Computed values

Compound & Space group & System & Functional & Remark & low-frequency dielectric constant \\
\hline
Y2CN2O2 & P-3m1 & +4.5% shear strain between [11-20] and [1-100] & r²SCAN & - & 11.0 \\
Ba2 O6 Ti1 Zr1 & Fm-3m & - & r2SCAN+D3(BJ)-ATM & - & 105.2 \\
Bi1 O6 Sb1 Sr2 & R-3 & under 4 GPa & PBEsol & - & 28.1 \\
CuAgAl2Se2Te2 & P1 & - & PBEsol & doubtful & 10.9 \\